Relaxed structures from a DFT study of randomly placed Cu atoms on Ni sites in NiAl (Pm-3m); 11.8 per 100 lattice sites, or 24% of the Ni sites

They can include metastable forms, forms that only their symmetry keeps from distorting, and reference structures, such as a clean host or a free molecule. Many lattices were held, and may come from another functional. Learned potentials proposed many of the starting structures, and made any amorphous part.

A periodic cell (106 Al, 25 Cu and 81 Ni atoms), relaxed in PBEsol with the lattice free:
212
Lattice="-0.001 -11.551 5.7604 2.8824 -5.7706 -11.5115 14.4023 2.8864 2.875" pbc="T T T"
Ni 2.89 -5.757 -11.472
Al 4.355 -7.192 -10.098
Cu 2.902 -8.669 -8.657
Ni 5.774 -8.66 -8.652
Ni 8.658 -5.768 -8.664
Ni 2.872 -5.773 -8.626
Ni 5.744 -5.776 -8.618
Ni 11.513 -5.766 -8.637
Al 4.344 -13.015 -7.219
Al 4.352 -10.131 -7.223
Al 7.211 -10.108 -7.21
Al 10.067 -10.065 -7.206
Al 4.335 -7.221 -7.235
Al 7.255 -7.223 -7.246
Al 10.068 -7.215 -7.203
Al 12.92 -7.177 -7.204
Al 10.092 -4.355 -7.209
Al 4.328 -4.323 -7.234
Al 7.235 -4.35 -7.249
Al 12.939 -4.346 -7.215
Al 15.835 -4.33 -7.238
Ni 8.653 -11.553 -5.759
Cu 11.506 -11.557 -5.751
Ni 5.776 -11.532 -5.756
Cu 5.764 -8.651 -5.769
Ni 8.632 -8.662 -5.764
Ni 11.523 -8.651 -5.786
Cu 14.399 -8.657 -5.762
Cu 2.875 -5.775 -5.753
Ni 8.627 -5.775 -5.755
Ni 11.496 -5.781 -5.762
Ni 14.39 -5.784 -5.766
Ni 2.897 -2.909 -5.751
Cu 8.656 -2.894 -5.755
Cu 14.394 -2.889 -5.756
Ni 2.892 -14.42 -5.74
Ni 5.749 -14.435 -5.744
Cu 2.904 -11.537 -5.741
Ni 2.904 -8.651 -5.744
Cu 5.796 -5.784 -5.741
Cu 5.766 -2.885 -5.748
Ni 11.506 -2.899 -5.742
Al 4.349 -15.891 -4.331
Al 7.186 -15.893 -4.3
Al 4.373 -12.986 -4.313
Al 7.172 -12.988 -4.316
Al 10.096 -13.016 -4.296
Al 12.941 -13.046 -4.294
Al 4.333 -10.105 -4.266
Al 7.209 -10.103 -4.312
Al 10.076 -10.052 -4.322
Al 12.919 -10.06 -4.283
Al 15.887 -10.107 -4.317
Al 4.332 -7.26 -4.265
Al 7.252 -7.232 -4.267
Al 10.075 -7.219 -4.319
Al 12.904 -7.214 -4.319
Al 15.855 -7.221 -4.321
Al 10.097 -4.356 -4.287
Al 12.894 -4.358 -4.336
Al 15.855 -4.358 -4.343
Al 1.399 -4.281 -4.304
Al 4.344 -4.312 -4.283
Al 7.232 -4.349 -4.25
Al 10.109 -1.421 -4.294
Al 12.913 -1.4 -4.318
Al 15.832 -1.395 -4.327
Cu 2.887 -14.408 -2.89
Ni 5.778 -14.433 -2.856
Ni 8.642 -14.428 -2.875
Ni 11.5 -14.44 -2.853
Ni 14.389 -14.427 -2.867
Ni 2.887 -11.558 -2.867
Ni 5.765 -11.53 -2.868
Cu 8.669 -11.541 -2.876
Ni 11.522 -11.527 -2.89
Cu 14.39 -11.54 -2.876
Ni 2.881 -8.67 -2.863
Ni 5.782 -8.665 -2.853
Ni 8.653 -8.673 -2.856
Ni 11.511 -8.65 -2.868
Ni 14.399 -8.644 -2.892
Cu 2.861 -5.783 -2.852
Ni 5.752 -5.784 -2.875
Ni 8.658 -5.792 -2.862
Cu 14.399 -5.802 -2.893
Cu 2.876 -2.86 -2.857
Ni 5.771 -2.869 -2.866
Ni 8.646 -2.886 -2.878
Ni 11.537 -2.886 -2.862
Cu 14.385 -2.904 -2.873
Ni 11.514 -5.79 -2.847
Al 7.194 -12.965 -1.45
Al 15.857 -13.001 -1.454
Al 10.056 -1.435 -1.476
Al 10.117 -12.989 -1.426
Al 12.915 -12.992 -1.432
Al 4.325 -12.946 -1.431
Al 1.44 -10.114 -1.436
Al 4.323 -10.107 -1.425
Al 7.194 -10.087 -1.41
Al 10.103 -10.082 -1.411
Al 12.934 -10.075 -1.409
Al 15.814 -10.078 -1.419
Al 1.412 -7.252 -1.41
Al 4.348 -7.253 -1.407
Al 7.205 -7.224 -1.428
Al 10.082 -7.223 -1.425
Al 12.933 -7.244 -1.408
Al 15.845 -7.224 -1.395
Al 4.349 -4.351 -1.412
Al 7.225 -4.354 -1.447
Al 12.931 -4.363 -1.411
Al 15.835 -4.381 -1.396
Al 1.402 -4.326 -1.401
Al 10.065 -4.35 -1.45
Al 1.416 -1.402 -1.418
Al 4.309 -1.413 -1.416
Al 7.247 -1.436 -1.433
Al 12.971 -1.41 -1.448
Ni 2.879 -11.554 0
Ni 8.655 -11.559 0
Ni 14.38 -11.557 -0.01
Ni 5.781 -11.548 0.014
Ni 11.514 -11.538 -0.004
Ni 2.864 -8.671 -0.021
Ni 5.764 -8.673 0.02
Ni 8.66 -8.666 -0.005
Ni 11.512 -8.654 0.033
Ni 14.398 -8.66 -0.002
Ni 2.883 -5.789 -0.03
Ni 5.77 -5.784 0.012
Ni 8.637 -5.79 -0.007
Ni 11.51 -5.774 0.022
Ni 14.392 -5.794 -0.003
Ni 2.873 -2.884 -0.017
Cu 5.777 -2.877 0.002
Ni 8.666 -2.88 0
Cu 11.511 -2.88 0.02
Ni 14.403 -2.888 -0.014
Ni 2.897 0.014 -0.011
Ni 5.77 0.021 -0.006
Ni 8.646 0.021 -0.016
Cu 11.517 0.025 0.016
Ni 14.406 0.027 0.001
Al 1.416 -12.963 1.417
Al 4.301 -12.96 1.428
Al 1.439 -10.107 1.442
Al 4.295 -10.091 1.416
Al 7.226 -10.089 1.421
Al 10.087 -10.104 1.442
Al 12.959 -10.1 1.44
Al 1.446 -7.233 1.433
Al 4.294 -7.245 1.415
Al 7.22 -7.248 1.411
Al 10.083 -7.224 1.443
Al 12.954 -7.222 1.445
Al 1.468 -4.358 1.406
Al 10.04 -4.381 1.435
Al 13 -4.381 1.439
Al 4.282 -4.339 1.426
Al 7.242 -4.338 1.427
Al 4.303 -1.418 1.443
Al 7.216 -1.419 1.443
Al 13.022 -1.415 1.45
Al 7.218 1.433 1.447
Al 7.231 -12.968 1.467
Al 15.82 -10.082 1.458
Al 10.022 -1.416 1.452
Al 10.061 1.465 1.46
Al 12.979 1.476 1.459
Ni 5.763 -2.897 2.834
Ni 2.861 -11.553 2.87
Cu 5.758 -11.533 2.889
Ni 8.658 -11.528 2.87
Ni 11.524 -11.529 2.905
Ni 14.402 -11.546 2.863
Ni 2.881 -8.672 2.869
Ni 5.746 -8.675 2.87
Ni 8.628 -8.665 2.86
Ni 11.528 -8.671 2.875
Ni 14.403 -8.651 2.855
Ni 2.87 -5.786 2.865
Cu 5.769 -5.793 2.855
Ni 8.63 -5.802 2.889
Ni 11.513 -5.763 2.895
Ni 14.404 -5.809 2.886
Ni 8.625 -2.888 2.867
Cu 11.523 -2.889 2.852
Ni 14.399 -2.902 2.876
Ni 11.52 -0.009 2.869
Ni 14.421 0.025 2.887
Al 1.436 -10.105 4.319
Al 4.276 -10.097 4.312
Al 7.236 -10.101 4.314
Al 10.072 -10.08 4.302
Al 12.982 -10.075 4.303
Al 10.084 -7.267 4.275
Al 4.281 -7.22 4.309
Al 7.208 -7.248 4.292
Al 12.98 -7.247 4.298
Al 13.02 -4.361 4.294
Al 10.036 -4.332 4.274
Al 12.977 -1.427 4.287
Cu 11.511 -5.788 5.745
Ni 14.402 -2.888 5.729
Cu 5.754 -8.664 5.755
Ni 8.65 -8.666 5.756
Ni 11.518 -8.652 5.767
Ni 14.405 -8.664 5.755
Ni 14.398 -5.785 5.765
Al 13.004 -7.257 7.2

A periodic cell (106 Al, 25 Cu and 81 Ni atoms), relaxed in PBEsol with the lattice free:
212
Lattice="-2.8784 5.7668 -11.5238 2.8708 -11.5262 -5.7564 -14.3923 -2.8897 -0.0029" pbc="T T T"
Al -12.977 -7.229 -15.894
Al -10.037 -7.214 -15.888
Al -4.311 -7.227 -15.86
Al -7.218 -4.301 -15.859
Al -1.47 -4.338 -15.857
Al -7.243 -7.243 -15.843
Al -4.294 -4.28 -15.84
Cu -11.502 -8.661 -14.412
Ni -8.66 -8.649 -14.408
Cu -14.403 -5.772 -14.392
Cu -11.487 -5.781 -14.398
Ni -8.657 -5.756 -14.403
Cu -5.768 -5.764 -14.403
Ni -2.911 -5.778 -14.409
Ni -0.002 -5.743 -14.398
Ni -14.383 -2.914 -14.375
Cu -11.496 -2.884 -14.39
Cu -8.642 -2.895 -14.366
Ni -5.773 -2.893 -14.395
Ni -2.878 -2.899 -14.378
Al -1.498 -4.373 -12.964
Al -15.866 -1.412 -12.98
Al -12.959 -1.387 -12.958
Al -4.333 -1.447 -12.955
Al -1.507 -1.423 -12.969
Al -12.976 -10.115 -12.945
Al -10.057 -10.121 -12.944
Al -12.95 -7.261 -12.927
Al -10.034 -7.22 -12.92
Al -7.219 -7.232 -12.948
Al -4.337 -7.213 -12.923
Al -1.427 -7.18 -12.939
Al -12.938 -4.312 -12.932
Al -10.05 -4.348 -12.888
Al -7.192 -4.329 -12.91
Al -4.316 -4.303 -12.934
Al -10.063 -1.399 -12.919
Al -7.171 -1.424 -12.934
Al -7.188 1.408 -12.926
Al -4.306 1.421 -12.944
Ni -11.493 -8.678 -11.527
Ni -8.639 -8.661 -11.52
Ni -5.771 -8.668 -11.521
Ni -2.875 -8.655 -11.53
Ni -0.014 -8.648 -11.51
Cu -14.426 -5.798 -11.5
Ni -11.531 -5.786 -11.52
Ni -8.612 -5.785 -11.509
Ni -5.773 -5.785 -11.522
Ni -2.917 -5.795 -11.526
Ni -0.009 -5.749 -11.518
Cu -14.406 -2.853 -11.53
Ni -11.506 -2.865 -11.517
Ni -8.635 -2.863 -11.511
Ni -5.756 -2.879 -11.513
Ni -2.864 -2.882 -11.498
Ni -14.42 0.003 -11.528
Ni -11.515 -0.006 -11.518
Ni -8.62 0.01 -11.516
Ni -5.746 0.014 -11.512
Ni -2.883 0.008 -11.524
Ni -14.39 2.859 -11.516
Ni -11.512 2.853 -11.541
Ni -8.624 2.879 -11.525
Ni -5.745 2.879 -11.534
Ni -2.901 2.89 -11.538
Al -12.977 -10.081 -10.107
Al -10.056 -10.09 -10.098
Al -7.24 -10.063 -10.08
Al -4.303 -10.026 -10.057
Al -12.903 -7.269 -10.083
Al -10.072 -7.217 -10.084
Al -7.198 -7.214 -10.083
Al -4.334 -7.214 -10.079
Al -1.454 -7.216 -10.085
Al -10.048 -4.351 -10.106
Al -4.349 -4.354 -10.106
Al -1.486 -4.407 -10.102
Al -12.915 -4.321 -10.098
Al -7.194 -4.321 -10.08
Al -12.963 -1.39 -10.088
Al -10.044 -1.41 -10.102
Al -7.187 -1.437 -10.082
Al -4.342 -1.417 -10.1
Al -1.492 -1.386 -10.082
Al -15.86 1.424 -10.107
Al -12.934 1.416 -10.105
Al -10.071 1.439 -10.083
Al -7.204 1.429 -10.096
Al -4.304 1.437 -10.099
Al -1.475 1.485 -10.063
Al -4.298 4.354 -10.103
Ni -5.783 -8.663 -8.654
Ni 0.012 -8.642 -8.658
Ni -8.629 -5.77 -8.657
Ni -0.013 -5.766 -8.659
Ni -14.4 -2.877 -8.671
Cu -11.51 -2.86 -8.675
Ni -8.638 -2.879 -8.664
Ni -5.736 -2.877 -8.664
Cu -0.017 -2.878 -8.69
Ni -14.41 0.015 -8.656
Ni -8.644 2.898 -8.66
Cu -11.533 -11.524 -8.628
Ni -8.623 -11.546 -8.637
Cu -5.751 -11.521 -8.622
Ni -11.501 -8.685 -8.641
Ni -8.638 -8.66 -8.641
Ni -2.876 -8.635 -8.63
Ni -11.532 -5.77 -8.634
Ni -5.765 -5.77 -8.647
Ni -2.902 -5.787 -8.63
Cu -2.885 -2.901 -8.647
Ni -11.506 -0.005 -8.64
Ni -8.619 0.012 -8.64
Ni -5.755 0.015 -8.631
Ni -2.894 0.021 -8.636
Cu -5.733 2.894 -8.642
Ni -2.893 2.911 -8.641
Al -12.959 -7.254 -7.25
Al -10.058 -7.232 -7.267
Al -10.035 -4.324 -7.256
Al -10.065 -12.989 -7.183
Al -10.034 -10.104 -7.201
Al -7.224 -10.07 -7.179
Al -1.428 -10.059 -7.218
Al 1.406 -10.098 -7.176
Al -4.319 -10.036 -7.2
Al -7.186 -7.224 -7.235
Al -4.348 -7.226 -7.226
Al -1.421 -7.229 -7.221
Al 1.395 -7.207 -7.201
Al -1.446 -4.364 -7.211
Al -12.985 -4.3 -7.236
Al -7.177 -4.308 -7.232
Al -4.361 -4.333 -7.208
Al -7.19 -1.483 -7.249
Al -12.996 -1.394 -7.213
Al -10.05 -1.421 -7.231
Al -4.323 -1.438 -7.209
Al -1.464 -1.375 -7.189
Al -10.096 1.459 -7.233
Al -7.217 1.468 -7.232
Al -4.278 1.452 -7.2
Al -1.439 1.459 -7.206
Ni -11.526 -14.396 -5.765
Ni -11.531 -11.518 -5.76
Ni -5.745 -11.514 -5.78
Cu -2.894 -11.516 -5.77
Cu -11.521 -8.65 -5.759
Ni -5.771 -8.625 -5.768
Ni -2.876 -8.631 -5.753
Ni 0 -8.633 -5.758
Cu -11.533 -5.754 -5.777
Cu -8.648 -5.775 -5.771
Ni -5.774 -5.773 -5.773
Cu -2.873 -5.786 -5.773
Ni 0.001 -5.748 -5.758
Ni -14.37 -2.876 -5.773
Cu -11.51 -2.896 -5.773
Ni -8.645 -2.895 -5.768
Ni -5.75 -2.884 -5.765
Ni -2.867 -2.886 -5.771
Cu -0.01 -2.887 -5.753
Ni -14.394 -0.002 -5.754
Ni -11.482 -0.037 -5.757
Cu -8.637 0.006 -5.76
Cu -5.778 0.018 -5.761
Ni -2.888 0.001 -5.767
Ni -8.642 -11.542 -5.75
Ni -0.032 -11.526 -5.746
Ni -8.647 -8.611 -5.734
Al -10.076 -10.098 -4.351
Al -7.179 -10.103 -4.378
Al -12.975 -7.236 -4.252
Al -10.089 -7.202 -4.272
Al -7.168 -7.185 -4.328
Al -4.32 -7.21 -4.313
Al -1.429 -7.229 -4.291
Al 1.392 -7.209 -4.313
Al -1.432 -4.352 -4.297
Al -12.984 -4.299 -4.253
Al -10.056 -4.312 -4.256
Al -7.191 -4.329 -4.323
Al -4.336 -4.345 -4.344
Al -10.084 -1.469 -4.293
Al -7.199 -1.484 -4.326
Al -12.956 -1.436 -4.315
Al -4.297 -1.421 -4.343
Al -1.442 -1.387 -4.318
Al -1.455 1.43 -4.345
Al -4.302 1.463 -4.3
Ni -11.533 -5.764 -2.893
Ni -8.61 -5.77 -2.879
Ni -5.75 -5.76 -2.873
Ni -2.894 -5.772 -2.879
Ni -0.019 -5.773 -2.871
Ni -14.408 -2.861 -2.871
Ni -11.516 -2.885 -2.866
Ni -8.623 -2.896 -2.869
Cu -5.744 -2.881 -2.858
Cu -2.861 -2.894 -2.883
Ni -0.038 -2.862 -2.884
Ni -5.766 -0.009 -2.88
Ni -2.891 0.009 -2.878
Al -12.964 -4.323 -1.436
Al -10.083 -4.333 -1.436
Al -7.208 -4.349 -1.415
Al -10.091 -1.47 -1.417
Al -7.215 -1.469 -1.415
Al -4.292 -1.422 -1.427
Al -1.425 -1.411 -1.42

A periodic cell (106 Al, 25 Cu and 81 Ni atoms), relaxed in PBEsol with the lattice free:
212
Lattice="-0.0112 -5.7475 11.5299 -8.6405 8.6384 5.782 -11.5125 -8.6379 -2.8796" pbc="T T T"
Al -12.952 -7.24 -1.405
Al -10.033 -7.244 -1.444
Ni -11.518 -8.647 0.013
Ni -14.372 -5.723 -0.011
Cu -11.496 -5.737 0.003
Ni -8.648 -5.741 0.003
Ni -8.622 -2.857 0.017
Ni -5.765 -2.851 -0.001
Al -12.992 -7.199 1.411
Al -10.036 -7.232 1.405
Al -15.808 -4.289 1.44
Al -10.053 -4.262 1.435
Al -7.181 -4.306 1.419
Al -12.936 -1.458 1.438
Al -12.995 -4.27 1.454
Al -4.35 -4.31 1.464
Al -10.099 -1.459 1.472
Al -7.199 -1.482 1.494
Al -4.329 -1.492 1.487
Al -1.417 -1.467 1.46
Al -4.339 1.465 1.503
Ni -11.519 -11.504 2.89
Cu -11.515 -8.633 2.887
Ni -8.648 -8.626 2.886
Ni -14.396 -5.774 2.877
Cu -11.529 -5.75 2.893
Cu -8.626 -5.765 2.876
Ni -5.777 -5.758 2.882
Ni -17.249 -2.876 2.907
Ni -14.399 -2.862 2.905
Ni -11.526 -2.899 2.91
Ni -8.648 -2.894 2.906
Ni -5.784 -2.906 2.91
Ni -2.884 -2.896 2.871
Ni -17.268 -0.02 2.902
Cu -14.416 -0.002 2.879
Ni -11.51 -0.004 2.906
Ni -8.632 -0.001 2.862
Ni -5.764 -0.006 2.892
Ni -2.897 -0.031 2.871
Cu -8.656 2.901 2.894
Ni -5.774 2.912 2.908
Al -10.06 -10.094 4.34
Al -7.182 -7.205 4.346
Al -13.003 -4.312 4.341
Al -4.324 -4.326 4.328
Al -7.22 -1.459 4.318
Al -4.329 -1.484 4.288
Al -1.442 -1.473 4.291
Al -18.714 -1.435 4.345
Al -12.96 -1.44 4.332
Al -10.059 -1.419 4.313
Al -7.216 1.424 4.316
Al -4.306 1.466 4.271
Al -13.008 4.349 4.344
Al -7.204 4.37 4.34
Al -12.955 -10.107 4.363
Al -12.983 -7.175 4.39
Al -10.053 -7.206 4.386
Al -15.816 -4.298 4.354
Al -10.058 -4.301 4.358
Al -7.181 -4.306 4.354
Al -15.85 -1.453 4.357
Al -12.983 1.423 4.357
Al -10.063 1.386 4.352
Al -15.854 1.46 4.359
Al -10.059 4.378 4.36
Ni -11.509 -11.516 5.778
Ni -14.412 -8.639 5.773
Ni -11.514 -8.637 5.75
Ni -8.632 -8.643 5.762
Ni -11.521 -5.751 5.763
Ni -14.398 -5.73 5.805
Ni -8.632 -5.747 5.777
Ni -5.764 -5.747 5.784
Ni -17.274 -2.875 5.77
Ni -14.403 -2.87 5.792
Cu -11.511 -2.86 5.792
Ni -8.642 -2.857 5.775
Ni -5.753 -2.859 5.781
Ni -2.895 -2.837 5.763
Ni -17.254 -0.017 5.781
Ni -14.402 -0.015 5.774
Ni -11.542 -0.002 5.775
Ni -8.621 -0.001 5.779
Cu -5.733 -0.005 5.764
Cu -2.899 -0.002 5.776
Ni -14.405 2.89 5.771
Cu -11.51 2.892 5.789
Ni -8.637 2.889 5.765
Cu -5.759 2.891 5.768
Ni -11.541 5.758 5.794
Ni -8.63 5.777 5.793
Al -10.068 -10.051 7.189
Al -12.958 -10.03 7.179
Al -15.856 -7.199 7.201
Al -12.941 -7.208 7.202
Al -10.08 -7.193 7.213
Al -7.225 -7.209 7.181
Al -4.313 -7.209 7.182
Al -10.078 -4.358 7.221
Al -15.859 -4.293 7.21
Al -12.958 -4.311 7.226
Al -7.206 -4.307 7.175
Al -4.307 -4.294 7.183
Al -1.485 -4.277 7.203
Al -18.69 -1.456 7.212
Al -15.837 -1.433 7.231
Al -13.01 -1.433 7.228
Al -10.063 -1.408 7.199
Al -7.202 -1.436 7.214
Al -15.817 1.421 7.202
Al -13.005 1.448 7.226
Al -10.06 1.431 7.201
Al -7.22 1.437 7.231
Al -10.076 4.359 7.224
Al -7.198 4.362 7.215
Al -4.321 -1.476 7.256
Al -4.31 1.478 7.273
Ni -14.41 -8.625 8.642
Ni -11.527 -8.643 8.641
Ni -8.654 -8.621 8.632
Ni -5.775 -8.636 8.616
Ni -11.517 -5.762 8.645
Cu -5.776 -5.758 8.633
Ni -2.906 -5.756 8.645
Ni -11.52 -2.858 8.649
Cu -11.528 0.009 8.646
Ni -5.773 -0.001 8.623
Cu -11.517 -11.509 8.658
Ni -8.648 -11.501 8.661
Ni -17.296 -5.755 8.654
Cu -14.41 -5.758 8.665
Ni -8.627 -5.753 8.669
Ni -17.256 -2.853 8.669
Ni -14.403 -2.879 8.675
Cu -8.663 -2.867 8.66
Ni -5.783 -2.869 8.653
Ni -2.879 -2.875 8.683
Ni -14.413 0.01 8.683
Ni -8.637 0.002 8.685
Ni -11.516 2.878 8.655
Cu -8.646 2.9 8.674
Ni -5.781 2.895 8.661
Ni -8.623 5.756 8.687
Al -7.208 -10.069 10.086
Al -12.977 -9.997 10.109
Al -10.037 -10.024 10.085
Al -15.86 -7.203 10.116
Al -12.946 -7.201 10.106
Al -10.105 -7.205 10.071
Al -7.222 -7.249 10.064
Al -4.313 -7.249 10.055
Al -18.683 -4.269 10.109
Al -15.879 -4.317 10.103
Al -12.926 -4.313 10.097
Al -10.124 -4.317 10.098
Al -7.209 -4.275 10.102
Al -4.333 -4.276 10.058
Al -1.445 -4.319 10.058
Al -15.856 -1.415 10.092
Al -12.971 -1.44 10.1
Al -10.082 -1.432 10.136
Al -7.185 -1.412 10.121
Al -4.349 -1.408 10.078
Al -10.105 1.435 10.121
Al -7.163 1.416 10.099
Al -12.988 1.474 10.119
Al -10.126 4.358 10.115
Al -7.166 4.364 10.115
Ni -14.411 -8.598 11.533
Ni -11.505 -8.631 11.536
Ni -17.286 -5.76 11.533
Ni -14.409 -5.756 11.531
Ni -11.531 -5.769 11.539
Cu -8.634 -5.767 11.531
Cu -5.745 -5.772 11.542
Cu -2.909 -5.77 11.53
Ni -0.023 -5.747 11.527
Ni -11.511 -2.859 11.549
Ni -5.758 -2.873 11.541
Ni -14.403 -0.001 11.544
Ni -11.555 -0.001 11.523
Ni -8.637 0.027 11.528
Ni -5.733 0.005 11.533
Ni -17.277 -2.857 11.568
Cu -14.416 -2.889 11.553
Ni -8.648 -2.873 11.563
Cu -2.893 -2.846 11.554
Ni -11.521 2.884 11.552
Cu -8.634 2.896 11.556
Al -10.084 -1.387 12.943
Al -15.864 -7.202 12.963
Al -18.683 -4.316 12.992
Al -15.885 -4.315 12.991
Al -12.949 -4.334 12.963
Al -10.108 -4.331 12.962
Al -7.186 -4.287 12.999
Al -15.861 -1.421 13.009
Al -12.972 -1.403 12.981
Al -7.191 -1.407 12.955
Al -4.353 -1.4 13.001
Al -10.132 1.417 12.983
Al -7.165 1.413 12.979
Ni -14.399 -2.876 14.425
Cu -11.536 -2.856 14.432
Ni -11.52 -0.013 14.433
Ni -8.648 0.027 14.393
Ni -5.787 -0.003 14.438
Cu -8.637 2.875 14.413
Al -10.086 1.415 15.871
Al -7.192 1.438 15.892
